## rock-salt scandium(III) nitride, (001) slab, 11.3 Å film
PET-OMat-S (machine-learned potential) results
surface formation energy: 1.16 J/m^2

## orthorhombic nickel monophosphide [Pbca], (010) slab, 3.4 Å film
PET-OMat-S (machine-learned potential) results
surface formation energy: 0.61 J/m^2

## wurtzite aluminum monophosphide [P6₃mc], (112̄0) slab, 7.8 Å film
PBE+rVV10L results
remark: doubtful: it includes the strain energy of another functional's geometry
surface formation energy: 0.94 J/m^2

## hexagonal Cu₅W [P6₃22], (101̄0) slab, 7.8 Å film
EAM (force field) results
surface formation energy: 2.06 J/m^2

## VFeSb [F-43m], (110) surface, 4.1 Å film
LDA results
remark: doubtful: it includes the strain energy of another functional's geometry
surface formation energy: 2.05 J/m^2

## tetragonal SnTiSr₂O₆ [I4/m], (100) slab, 5.6 Å film
PBEsol results
remark: doubtful: it includes the strain energy of another functional's geometry
surface formation energy: 1.06 J/m^2

## orthorhombic tritantalum pentanitride [Cmcm], (001) slab, 10.3 Å film
PET-OMat-S (machine-learned potential) results
surface formation energy: 1.62 J/m^2

## tetragonal PbPd₂Lu₂ [P4/mbm], (100) slab, 3.8 Å film
PET-OMat-S (machine-learned potential) results
surface formation energy: 1.10 J/m^2